{"compound": "ScAuS2", "space_group": "R-3m", "method": "DD-r2SCANH with spin-orbit coupling", "calculated bandgap [eV]": 2.1}